According to r2SCAN shifted to the HSE06 gap, monoclinic ordered Ge$_{0.4375}$Si$_{0.5625}$ (space group Pm) has a refractive index at 589 nm (along b) of 4.09, a refractive index at 589 nm (nearly perpendicular to the bc plane) of 4.10 and a refractive index at 589 nm (at 5° from c) of 4.12.
According to r2SCAN, orthorhombic Sn$_{3}$Ru$_{2}$Sr (space group Cmcm) has a quadrupole coupling size (Ru) of 33.0 MHz and a highest NQR line (Ru) of 8.88 MHz.
According to r2SCAN, orthorhombic Zn$_{2}$Au (space group Pnma) has a colour CIELAB (L*) of 82, a colour CIELAB (a*) of 7, a colour CIELAB (b*) of -1 and a colour CIELAB (C*) of 7.
At the r2SCAN+rVV10 level, Na4Ge2Te5 (space group P-1) shows a band centre from the valence band top (filled shells, Te 5p) of -1.61 eV.
At the r2SCAN level, Ba4AgSb3O12 (space group Im-3m) shows a volume of 15 Å³/atom.
According to r2SCAN, tetragonal Ga$_{2}$Ag$_{6}$La (space group P4/mmm) has a states at the Fermi level per eV per atom of its element (La 5d) of 0.91, a states at the Fermi level per eV per atom of its element (La 4f) of 0.089, a states at the Fermi level per eV per atom of its element (Ag 4d) of 0.054, a states at the Fermi level per eV per atom of its element (Ga 4s) of 0.054 and a states at the Fermi level per eV per atom of its element (Ga 4p) of 0.55.
According to r2SCAN, Y2Pt3P (space group Fmmm) has an electrons per atom (filled shells, Y 4d) of 1.9, a band centre from the Fermi level (filled shells, Y 4d) of -3.23 eV, an electrons per atom (filled shells, Pt 5d) of 8.9, a band centre from the Fermi level (filled shells, Pt 5d) of -3.71 eV, an electrons per atom (filled shells, P 3p) of 3.7 and a band centre from the Fermi level (filled shells, P 3p) of -4.39 eV.
According to r2SCAN+rVV10, CsIn2Br4 (space group C2) has a mean Bader basin volume (Cs) of 38.1 Å³, a mean Bader basin volume (In) of 28.2 Å³ and a mean Bader basin volume (Br) of 39.2 Å³.